Computed values

r2SCAN predicts that Al3BO6 (P1) has a density of 3.70 g/cm³ and an atomisation energy per atom of 6.46 eV per atom.
r2SCAN gives Th3PaO8 (No. 166) an average volume per atom of 14.4 Å³ per atom.
PBE predicts that LiCeMg4 (F-43m) has a formation enthalpy of 0.08 eV per atom.
an optimally tuned hybrid gives KMgBe3F9 (No. 188) a theoretical band gap of 13.80 eV.